Simulation summary

tetragonal WO3 (P4/ncc), point defect Fe_W, substitution level 1/8 by DFT-r2SCAN -> a-axis lattice constant 5.188 Å, unit-cell parameter c 7.892 Å, average nearest-neighbor distance at the 5-coordinate dopant site 1.809 Å, relative change in mean atomic volume -1.929 %
(001)-oriented CdO surface (Fm-3m), 21.2 Å thick by DFT-r2SCAN -> average nearest-neighbour interatomic distance 2.359 Å, slab thickness between the outermost nuclei 18.93 Å, min. internuclear distance 2.350 Å
BiK4Sb3S4Se4 (Cm) by DFT-PBEsol -> mixing enthalpy with respect to Cm KBiSSe and Cm KSbSSe 0.618 meV atom⁻¹
Zr2Hf2S5Te3 (P1), point defect V_Te⁰ (site 3 of 3), 24-atom supercell, referenced to the pure elements by PET-MAD-S 1.6 (machine-learned potential) (remark: doubtful: it includes the strain energy of another functional's geometry) -> formation energy E_f 3.08 eV
(001)-oriented IrRu surface (Pmma), 4.7 Å thick by MACE-MPA-0 (machine-learned potential) -> surface energy σ 2.59 J/m2
(010)-oriented Zr3HfS6 surface (C2/m), 21.3 Å thick by optB88-vdW -> N(E) within ~0.2 eV of EF 0.364 states/eV per atom
(100)-oriented Al5P3As2 surface (C2), 17.6 Å thick by DFT-PBEsol -> surface energy σ 1.45 J/m2
(100)-oriented CoRhScSi2 surface (I-4m2), 3.8 Å thick by optPBE-vdW -> N(E) within ~0.2 eV of EF 0.831 states/eV per atom
Ti2NiAu (P4mm), (110) surface, 8.9 Å film by DFT-PBEsol -> surface energy σ 1.78 J/m2
LaRbSe2 (R-3m) by GW (G0W0@r²SCAN) -> calculated Eg (direct) 3.743 eV
Ni4PtCo2Fe (P4mm) by PBEsol+DMFT -> highest long-lived on-site d-electron moment in the paramagnetic (PM) phase 2.471 Bohr magnetons, largest instantaneous d-shell magnetic moment 2.725 Bohr magnetons
(11-20)-oriented ZrNa2TeO6 surface (R-3), 11.1 Å thick by sX-LDA -> calculated bandgap energy 3.82 eV